CaHOF in Pmn21, (100) slab, 10.6 Å thick film
functional: hybrid DFT (HSE06)
surface energy γ: 0.8 J/m^2

NiSeO3 (nickel selenite) in Pnma
functional: DFT (LDA)
remark: not the ground state
calculated band gap: 0.5 eV